DFT results

[DFT-HSE06] Cs4CdZnPb2 (space group C2/m), Ag substituting for Cd, 1 in 4: substitution energy = 0.63 eV